First-principles data

bare (010) surface of NiSi (space group Pnma, b < a and b < c), surface Ni atom (bonded to 6 Si, and to Co of the adsorbate; 1.4 Å below the adsorbate-free surface's top heavy atom) beside intact adsorbed CoCp(CO)2, areal coverage of 0.89 per square nanometer by r2SCAN ΔSCF on r2SCAN+rVV10 geometries (remark: its lab check passed, but had no case like this; the thin slab distorts; the surface is metastable, as it has a lower form; partly dissociated, with a bond stretched by over 18%; its calibration, in a metal, may not carry over; a bond of the surface opens) -> Fermi-referenced Ni 2p3/2 XPS binding energy calibrated to a single measured peak 853.46 eV
La2Ir3Ge5 (space group Ibam), DFT-r2SCAN optimised structure, c0 < a0 < b0 by r2SCAN+SOC -> vF (Fermi-surface average) 3.19 ×10⁵ m/s